According to harmonic transition-state theory on RPBE//rev-vdW-DF2, IrF₆(ads) → IrF₅(ads) + F(ads) on Ir(111) at a CO precoverage of 5.8 nm⁻² (cell cross-section 1.03 nm^2) (remark: may be too fast, as any rise to the separated fragments isn't counted) has a log10 kf(200 °C) in s⁻¹ of 11.4, a log10 kf(300 °C) in s⁻¹ of 11.7, a log10 kf(400 °C) in s⁻¹ of 11.8 and a log10 of the reactive sticking coefficient at 300 °C, neglecting site blocking by the layer of -3.5.
At the r2SCAN ΔSCF on r2SCAN+rVV10 geometries level, a surface O atom (bonded to 2 Hf, and to Hf of the adsorbate; 0.6 Å below the adsorbate-free surface's top heavy atom; one of 2 alike) beside the adsorbed product of the step O-Hf(C5H5)(NMe2)2* + H2O → O-Hf(C5H5)(NMe2)(OH)* + HNMe2 (earlier: HfCp(NMe2)3 binds at O-H and loses NMe2 as HNMe2) on hydroxylated monoclinic HfO₂(001) surface (7.6 bridging OH/nm²) (surface coverage 0.95 nm⁻²) (remark: its lab check passed, but had no case like this; the product may have lower forms) shows a BE(O 1s) relative to E_vac of the surface prior to adsorption (single-line experimental calibration) of 535.02 eV, an O 1s chemical shift referenced to the substrate's own O 1s line of -0.28 eV, an O 1s initial-state shift vs. the substrate line of -0.29 eV and a core-hole screening contribution to the O 1s BE shift relative to the substrate signal of 0.01 eV.
At the ωB97X-D3(BJ) level, the gas-phase conversion of Al(OH)₂F to Al(OH)₃ via protonolysis by H₂O with release of HF shows a r(Al–O) for the bond formed in the first product of 1.69 Å, a MBO of the newly formed Al–O bond in product 1 of 1.23, a Hirshfeld partial charge on the Al atom of the first product of 0.72 e, a length of the newly formed H–F bond in the second product of 0.93 Å and a H–F Mayer bond order in the second product (new bond) of 0.97.
At the rev-vdW-DF2//r2SCAN+rVV10 level, the reaction H(surface) + 1/2 Cl2(g) → Cl(surface) + 1/2 H2(g) on H-passivated Ge(110) (one H per top Ge atom) in which 2.2 H/nm² have been swapped for Cl (1.36 nm^2 surface supercell) (remark: r2SCAN+rVV10 missed its lab check on metals) shows a mean energy change of the reaction on going from zero to this coverage of -1.61 eV.
According to PBEsol on HSE06 geometries, interstitial O (charge -2; 3.2 Å into the amorphous ZrO2 from the SiO2/ZrO2 interface nearest the channel's lower face; nearest its centre are O at 0.0 Å, Zr at 2.0 Å and Zr at 2.2 Å) in a stack of ZrO₂/SiO₂ (IL)/Si(001) (remark: atoms' shifts narrowly missed their lab check; one small model of the interface; includes a wider rearrangement of the stack) has a change in O 1s binding energy on introducing the defect (initial-state model, single atom, lower in value of 2 kinds of site 3.3 Å from the defect centre) of -0.10 eV, an initial-state contribution to the defect-induced O 1s binding-energy shift ΔEB of an individual atom 3.3 Å from the defect center (algebraically higher of 2 distinct shifts at that distance) of 0.00 eV, a Zr 3d ΔBE due to the defect (initial state, single atom, r = 3.4 Å from the defect centre) of -0.06 eV and an O 1s ΔBE due to the defect (initial state, single atom, r = 3.4 Å from the defect centre) of -0.08 eV.
At the B3LYP-D4/C-PCM level, the third transition state in the aqueous cleavage of the Si-Si bond of SiHF-Si on an edge of a ten-atom cage cut from silicon and capped with H, as on a (100) face (a cluster model of silicon) by water (helped by H3PO4) (3 further explicit waters, etchant at 1 mol/L, associative path; at this point: 3 H transfers) shows a Si–Si(leaving group) distance of 4.055 Å and an imaginary-mode frequency νi (magnitude) of 734 cm⁻¹.
According to r2SCAN+rVV10, WF₆ adsorbate on fluorinated hexagonal La₂O₃(0001), σ(F) = 15.0 nm⁻² (coverage 0.83 × 10¹⁴ cm⁻², molecular state) (remark: not checked against measurements; one of several forms of this termination; the surface is metastable, as it has a lower form) has a ΔE_ads (negative means binding) of -0.76 eV.
According to PBEsol, the band of the O-C stretch of CH3 bonded to O (one mode per cell) at the reacting site after the step O-HfCl3* + MeOH → O-HfCl2(OMe)* + HCl (earlier: HfCl4 binds at O-H and loses Cl as HCl) on α-cristobalite SiO2(101) with 4.9 single silanols per nm² (1.6 nm² cell) (remark: such values missed their lab check in r2SCAN+rVV10; the product may have lower forms) has a harmonic vibrational wavenumber ν̃ of 1109 cm⁻¹.
At the r2SCAN on r2SCAN+rVV10 geometries level, an N atom (in H3N2; bonded to H and N, and to 2 Cu of the surface) of the adsorbed product of the step N2H4 → NHNH2* + H* (N2H4 dissociates at a bond to H) on bare Cu(110) (coverage 0.93 per nm²) (remark: the product may have lower forms) shows an atoms-in-molecules (AIM) charge on N in the ground state of -0.83 e, a N Bader charge (core-hole state, incl. hole charge) of -0.86 e and a Bader electrons gained by the adsorbate upon core-hole creation (overestimates the charge transfer) of 0.58.
According to r2SCAN, heavily manganese-doped β-Ga₂O₃ (C2/m) with dopants occupying 4.17% of the gallium sites (1.6×10²¹ atoms/cm³) (uncharged dopants in a regular array, each next to 6 oxygen atoms, r2SCAN lattice as before doping, mirror-only site symmetry, SOC ignored) (remark: not checked against measurements; another form is close in energy, and other methods may prefer it) has a ⟨E⟩ − E_VBM of the lowest minority-spin Mn d conduction-band level of 4.40 eV, a bottom of the lowest minority-spin Mn d level in the conduction band, above the valence band edge of 4.15 eV, a top of the lowest minority-spin Mn d level in the conduction band above the valence band edge of 5.00 eV, a lowest minority-spin CB Mn d level occupation of 0.0 % and a fraction on Mn of the lowest Mn d level in the minority-spin conduction band of 83 %.
According to rev-vdW-DF2, the band of the rock of SiH2 bonded to Cl and Si (mixed with the motion of the slab's own bonds; one mode per cell) at the reacting site after the step SiH2Cl2(g) → SiH2Cl* + Cl* (at two neighbouring top atoms (bare Si and bare Si)) on Si(111) covered with hydrogen except at the reacting site (supercell cross-section 1.2 nm²) (remark: not checked against measurements; the product may have lower forms) has an IR intensity per cell with the field normal to the surface of 0.4 km/mol.
According to r2SCAN on r2SCAN+rVV10 geometries, intact adsorbed CH3 on bare, unpassivated (001) surface of the C54 polymorph of TiSi₂ (surface coverage 0.64 nm⁻²) (remark: the thin slab distorts; the surface is metastable, as it has a lower form) has a Φ (with adsorbate) of 3.67 eV.